{"compound": "HgNiSe2", "space_group": "P-3m1", "method": "r2SCAN+rVV10", "crystallographic density D_x [g/cm³]": 8.68, "decomposition energy (negative if stable) [meV atom⁻¹]": 148, "cohesive energy of the solid [eV per atom]": 2.94, "D(E_F) [per eV per atom]": 0.64}
{"compound": "Ge3MoO6", "space_group": "R-3", "method": "r2SCAN+U", "crystallographic density D_x [g/cm³]": 4.83, "decomposition energy (negative if stable) [meV atom⁻¹]": 117}
{"compound": "tetragonal Fe1 Li1 Mn2 O4", "space_group": "#121", "method": "r2SCAN+U", "crystallographic density D_x [g/cm³]": 4.04, "decomposition energy (negative if stable) [meV atom⁻¹]": 13}
{"compound": "rhombohedral Nb7 S9", "space_group": "#146", "method": "r2SCAN+rVV10", "crystallographic density D_x [g/cm³]": 5.65, "decomposition energy (negative if stable) [meV atom⁻¹]": 61, "cohesive energy of the solid [eV per atom]": 5.93, "D(E_F) [per eV per atom]": 0.26}
{"compound": "orthorhombic Ge2 Nb1", "space_group": "#70", "experimental value": "Ge2 Nb1 (CrSi2 type, P6222): density 8.2 g/cm³ (x-ray density)", "method": "r2SCAN meta-GGA", "crystallographic density D_x [g/cm³]": 8.08, "cohesive energy of the solid [eV per atom]": 5.02, "D(E_F) [per eV per atom]": 0.337}
{"compound": "Li4NbV2Mo5N12", "space_group": "P-6", "method": "r2SCAN meta-GGA", "crystallographic density D_x [g/cm³]": 6.43, "cohesive energy of the solid [eV per atom]": 5.41, "D(E_F) [per eV per atom]": 0.155}
{"compound": "tetragonal Co1 H4 Pd11 Tl4", "space_group": "#139", "system": "spin polarisation off", "method": "r2SCAN meta-GGA", "crystallographic density D_x [g/cm³]": 12.65, "cohesive energy of the solid [eV per atom]": 3.56, "D(E_F) [per eV per atom]": 0.397}
{"compound": "NiAlGe2", "space_group": "P3m1", "method": "r2SCAN meta-GGA", "crystallographic density D_x [g/cm³]": 5.51, "decomposition energy (negative if stable) [meV atom⁻¹]": 19, "cohesive energy of the solid [eV per atom]": 4.32, "D(E_F) [per eV per atom]": 0.21}
{"compound": "BaSO4", "space_group": "P6222", "experimental value": "BaSO4 (II): density 4.499 g/cm³ (288 K); BaSO4 (Pnma): cohesive energy 2929 kJ/mol (298 K, standard enthalpy of atomisation)", "method": "r2SCAN meta-GGA", "crystallographic density D_x [g/cm³]": 3.32, "decomposition energy (negative if stable) [meV atom⁻¹]": 60, "cohesive energy of the solid [eV per atom]": 5.09}
{"compound": "hexagonal B4 C3 Hf1 Ta2 W2", "space_group": "#187", "method": "GGA-PBEsol", "crystallographic density D_x [g/cm³]": 13.68, "decomposition energy (negative if stable) [meV atom⁻¹]": 40, "D(E_F) [per eV per atom]": 0.09}
{"compound": "tetragonal Au1 Mn1", "space_group": "#123", "method": "r2SCAN meta-GGA", "crystallographic density D_x [g/cm³]": 12.72, "cohesive energy of the solid [eV per atom]": 3.67, "D(E_F) [per eV per atom]": 0.342}
{"compound": "orthorhombic Mn2 S5 Si1 Zn1", "space_group": "#35", "method": "r2SCAN+rVV10", "crystallographic density D_x [g/cm³]": 3.19, "decomposition energy (negative if stable) [meV atom⁻¹]": 22, "cohesive energy of the solid [eV per atom]": 4.15}
{"compound": "Ni3Ga2Sb4", "space_group": "C2/m", "method": "r2SCAN+rVV10", "crystallographic density D_x [g/cm³]": 7.94, "decomposition energy (negative if stable) [meV atom⁻¹]": 39, "cohesive energy of the solid [eV per atom]": 3.79}
{"compound": "tetragonal Ir2 O6 Ru1", "space_group": "#136", "method": "r2SCAN meta-GGA", "crystallographic density D_x [g/cm³]": 10.16, "decomposition energy (negative if stable) [meV atom⁻¹]": -2, "cohesive energy of the solid [eV per atom]": 5.22, "D(E_F) [per eV per atom]": 0.36}
{"compound": "monoclinic S1 Sc3 Se3", "space_group": "#8", "method": "r2SCAN+rVV10", "crystallographic density D_x [g/cm³]": 4.40, "decomposition energy (negative if stable) [meV atom⁻¹]": 8, "cohesive energy of the solid [eV per atom]": 5.44, "D(E_F) [per eV per atom]": 0.33}
{"compound": "MgNpRuO6", "space_group": "P-31c", "method": "r2SCAN meta-GGA", "crystallographic density D_x [g/cm³]": 7.18, "cohesive energy of the solid [eV per atom]": 5.62}